First-principles data

amorphous SiO2 with 4.1 OH per nm², reaction O-H* + O-PO(OMe)2* → (O)2PO(OMe)* + MeOH (later ligand exchange; following O-H* + PO(OMe)3 → O-PO(OMe)2* + MeOH; the grafted P is bonded to one O of the surface), 1.45 nm² cell by r2SCAN+rVV10 (remark: one patch of a glass that a learned potential made) → H-O distance at the transition state (a bond that the reaction forms, shorter of two) 1.27 Å, H-O distance at the transition state (a bond that the reaction forms, longer of two) 1.34 Å, TS bond length of the new P-O bond 1.91 Å, interatomic O-H distance at the TS for the shorter of two bonds that break 1.10 Å, transition-state O-H bond length, longer of the two bonds broken 1.16 Å, TS bond length of the scissile P-O bond 1.76 Å